DFT results

Formula & Functional & Remark & Minimum energy thermochemically required for the reaction at 0 K [eV] \\
\hline
H⁻ production by DEA to gas-phase RhHCl with RhCl as the neutral fragment & CCSD(T)//ωB97X-D3(BJ) & not checked against measurements & 1.88 \\